ωB97X-D3(BJ) gives the product complex for the gas-phase ligand-exchange reaction SnH3Cl + AlH3 → SnH4 + AlH2Cl (2S+1 = 1) a Sn–Cl distance (bond broken in the reaction) of 3.39 Å, a MBO of the Sn–Cl bond that breaks in the reaction of 0.07, an Al–H distance (bond broken in the reaction) of 1.90 Å, a MBO of the Al–H bond that breaks in the reaction of 0.25, a Sn-H internuclear distance for the bond formed in going from reactants to products of 1.75 Å and a tin-hydrogen bond order from Mayer analysis for the bond that the reaction forms of 0.68.